Computed values

## SiGeO4 [I41md], (110) surface, 6.5 Å film
GGA-PBE results
remark: doubtful: it includes the strain energy of another functional's geometry
γ_surf: 0.82 J m⁻²

## GeNiRuSi(001) surface [P2₁/m], 19.4 Å thick layer
GGA-PBE results
γ_surf: 1.47 J m⁻²

## Pb5S3Se2 [R-3m], (11-20) surface, 6.3 Å film
PET-OMAD-S (machine-learned potential) results
γ_surf: 0.62 J m⁻²

## IrRu(110) surface [P4/mmm], 11.4 Å thick layer
MACE-MPA-0 (machine-learned potential) results
γ_surf: 2.86 J m⁻²

## LaP₂Ru₂(101) surface [I4/mmm], 11.3 Å thick layer
MACE-MPA-0 (machine-learned potential) results
γ_surf: 1.31 J m⁻²

## N₂ScY(110) surface [P4/mmm], 9.4 Å thick layer
GGA-PBE results
remark: doubtful: it includes the strain energy of another functional's geometry
γ_surf: 0.86 J m⁻²

## AuBiCuSn(112̄0) surface [P3m1], 4.4 Å thick layer
PET-OMat-S (machine-learned potential) results
γ_surf: 0.47 J m⁻²

## NiPtSi₂(110) surface [P4mm], 9.2 Å thick layer
DFT-LDA results
remark: doubtful: it includes the strain energy of another functional's geometry
γ_surf: 1.03 J m⁻²